DFT results

Compound, Symmetry, Method, Volume [Å³ per atom]
In₂CuNi₂, P3̄m1, DFT-PBEsol, 15.5
TiIrCuAl, F-43m, DFT-r2SCAN, 13.9
TaCs₂Br₄I₂, I4/mmm, DFT (LDA), 33.5
Ag₃MnSe₄, I4̄2m, DFT-r2SCAN, 25.2